First-principles data

Task: estimate the DFT (r2SCAN) result for CaCu(AsO4)(OH) (space group P212121).
Answer: elastic stiffness constant C<sub>11</sub> 198 GPa, elastic stiffness constant C<sub>12</sub> 60.6 GPa, elastic stiffness constant C<sub>13</sub> 59.8 GPa, elastic stiffness constant C<sub>22</sub> 160 GPa, elastic stiffness constant C<sub>23</sub> 64.4 GPa and elastic stiffness constant C<sub>33</sub> 121 GPa

Q: What does DFT (r2SCAN) give for NbRhPt4 (space group Cmmm)?
A: The Nb 4d partial density of states at the Fermi level per eV per Nb atom is 0.52, the Rh 4d partial density of states at the Fermi level per eV per Rh atom is 1.25 and the Pt 5d partial density of states at the Fermi level per eV per Pt atom is 0.69.

Task: estimate the DFT (r2SCAN) result for Zr<sub>2</sub>Ni<sub>2</sub>Sn (space group P4/mbm).
Answer: L* (CIELAB colour) 78, CIELAB a* -1, b* (CIELAB color) 0.00 and chroma C* 1

Task: estimate the DFT (r2SCAN) result for Sr<sub>2</sub>MgGa<sub>2</sub>As<sub>4</sub> (space group C2/m).
Answer: modulus of rigidity 26.3 GPa, Young's modulus of elasticity 67.1 GPa, ν 0.28, mass density 4.90 g/cc, bulk modulus B 49.7 GPa and elastic anisotropy index Aᵁ 0.58